Computed values

baddeleyite-type HfO2, interstitial C, net spin 1 μB at charge +1 and 0 μB at charge 0 by HSE (remark: the host also self-traps holes; from an extrapolated curve; such barriers missed their lab check, and real ones can be far lower) => classical thermal barrier for hole capture from the 1D configuration-coordinate model, starting charge state 0 1.25 eV
electron-impact dissociative attachment of ClNO gas forming NCl and O⁻ by PBE0-D3(BJ)//ωB97X-D3(BJ) (remark: not checked against measurements) => thermodynamic threshold (T = 0 K) 3.81 eV
gaseous TaCl4(dmp), name: tetrachloro(3-dimethylaminopropyl)tantalum by ωB97M-V without VV10//ωB97X-D3(BJ) (remark: not checked against measurements) => mean static electronic polarisability 25.0 Å3
beta-NiAl, S-on-Ni substitution by r²SCAN (remark: not checked against measurements) => isotropic elastic dipole (positive for lattice expansion) 7.5 eV
hexagonal YPt2In (P63/mmc, No. 194), r2SCAN structure by r²SCAN + SOC + Boltzmann transport with a constant mean free path (remark: the same calculation in r2SCAN missed its lab check; the mean Hall coefficient's sign depends on the scattering that is assumed) => 295 K ordinary Hall coeff. (low field, B along a, − for electrons, + for holes) -2.30 ×10⁻¹⁰ m³/C, ordinary weak-field Hall coefficient at 295 K with the field along the c axis (negative for electron-like carriers) 0.281 ×10⁻¹⁰ m³/C, direction-averaged initial slope dρ_H/dB of the ordinary Hall resistivity at 295 K (negative if electron-like) -1.44 ×10⁻¹⁰ m³/C
aqueous cleavage of the Si-H bond of Si(OH)-H on an edge of a ten-atom cage cut from silicon and capped with H, as on a (100) face (a cluster model of silicon) by F⁻, 3 further explicit waters, etchant at 1 mol/L, associative path by PBE0-D3(BJ)/SMD//B3LYP-D4 (remark: this method missed its lab check) => largest free energy barrier at 25 °C measured from the reactants or any preceding minimum 80.1 kJ/mol, log10(k_Eyring/s⁻¹) per bond at 25 °C with 1 mol/L etchant -1.2
Ge, substitutional N, net spin 1 μB at charge 0 and 0 μB at charge -1, in a metastable form at charge 0 by r²SCAN (remark: such barriers missed their lab check, and real ones can be far lower) => classical thermal barrier for hole capture from the 1D configuration-coordinate model, starting charge state -1 0.01 eV
SiO2 (amorphous, 4.1 surface OH per nm²), Hf atom (in C3H9HfNO; bonded to O and N, and to 2 O of the surface) of the adsorbed product of the step (O)2Hf(NEtMe)2* + H2O → (O)2Hf(NEtMe)(OH)* + HNEtMe (earlier: Hf(NEtMe)4 binds at O-H and loses NEtMe as HNEtMe, then the grafted group loses NEtMe as HNEtMe to another O-H), coverage 0.69 per nm² by HSE06 ΔSCF on r²SCAN+rVV10 geometries (remark: not checked against measurements; one small patch, and a learned potential made the glass; the surface is metastable, as it has a lower form; the product may have lower forms; less sure for a transition metal in a compound) => ΔEB(Hf 4f7/2) relative to Hf with 4 N nearest neighbors in gas-phase Hf(NEtMe)4 1.99 eV